First-principles data

a free-standing (110) slab of polar orthorhombic (Pca21) HfO2 with 8 cation layers (polar axis c, with 2 H2O taken up on each face per 36 Å² cell) was studied in PBEsol on r2SCAN+rVV10 geometries (remark: not checked against measurements), where its energy relative to the bulk monoclinic (P21/c) phase and free H2O at 0 K equals 81.5 meV per cation and its energy of the crystal that it was cut from relative to the bulk monoclinic (P21/c) phase equals 60.0 meV per cation.
a substrate-free ZrO2 film 5 cation layers thick, cut parallel to the (-111) plane of the monoclinic P21/c crystal (with 4 H2O taken up on each face per 44 Å² cell) was studied in PBEsol on r2SCAN+rVV10 geometries (remark: not checked against measurements), where its energy relative to the bulk monoclinic (P21/c) phase and free H2O at 0 K equals -137.5 meV per cation.
Within PBEsol on r2SCAN+rVV10 geometries, a free-standing (011) film of 8 cation layers cut from monoclinic (P21/c) Hf0.5Zr0.5O2 (Hf and Zr in alternate planes, with 5 H2O taken up on each face per 38 Å² cell) (remark: not checked against measurements) is found to have an energy relative to the bulk monoclinic (P21/c) phase and free H2O at 0 K of -263.0 meV per cation.